Simulation summary

Calculations on WMo2Se2Te4 (space group P3m1) (+1% biaxial strain in the (0001) plane) with SCAN+rVV10 yield an average in-plane stress (σ_xx + σ_yy)/2 (tensile > 0) of 1.687 GPa.
Calculations on In7Sn2 (space group P-31m) with r2SCAN yield a volume of 26.5 A^3/atom.
Calculations on boron monosulfide (space group P-3m1, no. 164) with RPA@r²SCAN yield a ΔE (vs. R3m phase) of -0.41 meV atom⁻¹.
With PBEsol, we obtain for the barium strontium yttrium oxide Ba2SrY4O9 (space group R3, no. 146) a calculated E_g of 3.63 eV.
With PBEsol, we obtain for intermetallic Ta2NbRh (space group P4/mmm, no. 123) an elastic Debye temperature θ_D of 317.0 K.
With WC, we obtain for Cd3 Cl3 P1 (space group Pm, no. 6) an E_f of -0.73 eV per atom.
With HSE06+D3(BJ), we obtain for Pt1 S4 Se2 Ti2 (space group P3m1, no. 156) a volume of 18.9 A^3/atom.
With PBEsol, we obtain for CaMgTe2 (space group Cmcm) a frequency of the lowest Γ-point optical mode (negative values denote imaginary frequencies) of 14.48 cm-1, a direction-averaged optical dielectric constant of 7.022 and a polarization-averaged long-wavelength refractive index of 2.650.
With r²SCAN+D4, we obtain for 6H-silicon carbide (space group P6_3mc, no. 186) (+1% biaxial strain in the (10-10) plane) a total energy per atom referenced to zero strain of 3.656 meV atom⁻¹ and an average in-plane stress (σ_xx + σ_yy)/2 (tensile > 0) of 5.615 GPa.
Calculations on the francium rubidium silver antimonide FrRb2Ag3Sb2 (space group R-3m, no. 166) with HSE06 (remark: without LO-TO splitting) yield an ω_max(Γ) of 195 cm-1.
Calculations on intermetallic Zr4Cr (space group R-3m, no. 166) with HSE06 yield a volume of 20.5 A^3/atom.
Calculations on Ag1 In2 P1 S2 (space group I-4m2, no. 119) with r2SCAN yield a mass density of 4.788 g/cc, a mean nearest-neighbour distance of 2.520 Å, a lattice constant a of 4.102 Å, a c-axis length of 17.83 Å and a ⟨d⟩ from the P site to its 4 NNs of 2.535 Å.
With LDA, we obtain for tantalum diarsenide (space group P4/nmm, no. 129) a density of states within about 0.2 eV of the Fermi energy of 0.353 states/eV per atom.
With WC, we obtain for the sodium barium phosphide Na4BaP2 (space group R-3m, no. 166) an E_f of -0.52 eV per atom.
With rVV10+SOC, we obtain for Mo1 S2 Se2 Ta1 (space group P-6m2, no. 187) a density of states within about 0.2 eV of the Fermi energy of 0.483 states/eV per atom.
With PBEsol, we obtain for Li2 Sb1 Se2 Te2 Y1 (space group P2/m, no. 10) a volume of 25.2 A^3/atom.
Calculations on SrAlSiP3 (space group P21) with vdW-DF2 yield a volume of 25.2 A^3/atom.
Calculations on K4 S5 Se1 (space group Cm, no. 8) with PBEsol yield a reciprocal of the direction-averaged inverse hole effective mass of 1.762 m0, a Voigt–Reuss–Hill shear modulus of 11.73 GPa, a Hill-averaged Young's modulus of 29.27 GPa, a VRH Poisson's ratio of 0.247 and a longitudinal sound speed in the polycrystalline material of 3.745 km s⁻¹.
Calculations on Al2 As3 In2 Sb1 (space group R3m, no. 160) (+3% uniaxial strain along [1-100]) with PBEsol yield a frequency of the lowest Γ-point optical mode (negative values denote imaginary frequencies) of 28.83 cm-1.
With EAM (force field), we obtain for intermetallic AgAl5 (space group C2/m, no. 12) (remark: without LO-TO splitting) an ω_max(Γ) of 292 cm-1.
Calculations on Si2CGe (space group P3m1) (+0.8% biaxial strain in the (0001) plane) with r2SCAN yield a ρ_0λ along c of 65.69 10⁻¹⁶ Ω m², a total energy per atom referenced to zero strain of 1.313 meV atom⁻¹ and an average in-plane stress (σ_xx + σ_yy)/2 (tensile > 0) of 1.806 GPa.
Calculations on TiVCSi (space group P-3m1) with HSE06 yield a density of states within about 0.2 eV of the Fermi energy of 0.309 states/eV per atom.
Calculations on the sodium gold cobalt oxide Na2AuCoO4 (space group Cm, no. 8) (+0.75% biaxial strain in the (100) plane) with OFR2 yield a net magnetization of 0.00 μ_B/atom.
Calculations on the calcium bismuth chloride Ca2BiCl (space group R-3m, no. 166) with PET-MAD-S 1.6 (machine-learned potential) yield a volume of 31.0 A^3/atom.
With HISS, we obtain for intermetallic Ag4Al3 (space group Immm, no. 71) a calculated E_g of 0.00 eV.
With r2SCAN, we obtain for Al1 B1 Cu2 Se4 (space group I-4, no. 82) (+1.5% uniaxial strain along [001]) a volume of 19.3 A^3/atom.
Calculations on Li3 Nb1 Se1 Te3 (space group R3m, no. 160) with PBEsol (remark: without LO-TO splitting) yield an ω_max(Γ) of 311 cm-1.
With optB88-vdW, we obtain for zinc aluminate spinel (space group Fd-3m, no. 227) (-3% biaxial strain in the (110) plane) a total energy per atom referenced to zero strain of 21.51 meV atom⁻¹ and an average in-plane stress (σ_xx + σ_yy)/2 (tensile > 0) of -11.98 GPa.
With PET-OMat-S (machine-learned potential), we obtain for Mg3Hg5S5Te3 (space group P3m1) an elastic constant C44 of 11.31 GPa, a VRH Poisson's ratio of 0.355, a longitudinal sound speed in the polycrystalline material of 3.205 km s⁻¹, a S-wave velocity of the polycrystalline material of 1.518 km s⁻¹ and an elastic Debye temperature θ_D of 165.3 K.
With PBEsol, we obtain for Al2 As1 Ga2 P1 Sb2 (space group C2, no. 5) a reciprocal of the direction-averaged inverse hole effective mass of 0.206 m0, a Voigt–Reuss–Hill shear modulus of 36.51 GPa, a Hill-averaged Young's modulus of 92.04 GPa, an ω_max(Γ) of the simulation cell of 400.9 cm-1, an energy of mixing ΔE_mix (reference states: Ga2Al2PAs3 and Ga2Al2PSb3, both in space group Fmm2) of 4.283 meV atom⁻¹ and a VRH Poisson's ratio of 0.260.
Calculations on Rb2PdCd2Cl8 (space group C2/m) with PET-OMat-S (machine-learned potential) yield an ω_max(Γ) of the simulation cell of 320.4 cm-1.
Calculations on Al1 B5 N6 (space group R3, no. 146) with r2SCAN (remark: without LO-TO splitting) yield an ω_max(Γ) of 1076 cm-1.